Computed values

tetragonal NbSiSe (space group P4/nmm), +1.6% biaxial strain in the (001) plane
functional: rSCAN
density of states within about 0.2 eV of the Fermi level: 0.403 states/eV per atom

Ti2GeN (space group P63/mmc)
functional: PBEsol
density of states within about 0.2 eV of the Fermi level: 0.517 states/eV per atom

UAs (space group Fm-3m)
functional: r²SCAN
density of states within about 0.2 eV of the Fermi level: 1.584 states/eV per atom
mean Fermi velocity: 1.390 10⁵ m/s
spin polarisation near the Fermi level: 82.74 %
largest spin moment on one atom: 2.596 μB
energy relative to the Pm-3m structure: -187.4 meV/atom
experiment: ordered moment = 1.9 μB (NaCl type, for U, type I phase, 63-127 K)

tetragonal Pt2NiAl3 (space group P-4m2), at 12 GPa
functional: v2-sregTM
density of states within about 0.2 eV of the Fermi level: 0.468 states/eV per atom

orthorhombic Al2B3N4As (space group Imm2)
functional: r2SCAN+D3(BJ)
density of states within about 0.2 eV of the Fermi level: 0.091 states/eV per atom

trigonal RhNiCuPt2 (space group P3m1), at 3 GPa
functional: r²SCAN
density of states within about 0.2 eV of the Fermi level: 0.880 states/eV per atom
spin polarisation near the Fermi level: -35.90 %
largest spin moment on one atom: 1.070 μB

tetragonal HgSnSeTe (space group P4/mmm)
functional: r2SCAN+rVV10
density of states within about 0.2 eV of the Fermi level: 0.339 states/eV per atom
mean Fermi velocity: 7.317 10⁵ m/s
energy relative to the Amm2 structure: -93.74 meV/atom

tetragonal CaScSb2 (space group I4/mmm), +2.4% biaxial strain in the (001) plane
functional: rMS-RPBEl
density of states within about 0.2 eV of the Fermi level: 0.671 states/eV per atom

tetragonal BaSrMg2Si2 (space group P4mm)
functional: PBEsol
density of states within about 0.2 eV of the Fermi level: 0.100 states/eV per atom

hexagonal Mg3La3IrPd2 (space group P-62m)
functional: optB88-vdW
density of states within about 0.2 eV of the Fermi level: 0.697 states/eV per atom

tetragonal Fe5Sn4Si (space group P4/mmm)
functional: rev-vdW-DF2
density of states within about 0.2 eV of the Fermi level: 0.586 states/eV per atom
spin polarisation near the Fermi level: 15.52 %
largest spin moment on one atom: 0.184 μB

tetragonal YbMn2Sn2 (space group I4/mmm), on the lattice of YbMn2Ge2
functional: PBEsol+SOC
remark: 4f moments left out
density of states within about 0.2 eV of the Fermi level: 0.608 states/eV per atom
largest spin moment on one atom: 1.977 μB
largest orbital moment on one atom, in size: 0.018 μB